DFT results

- BiAl3O6 (space group C2): DFT-PBEsol mean electronic relative permittivity 3.377, long-wavelength refractive index (mean over directions) 1.838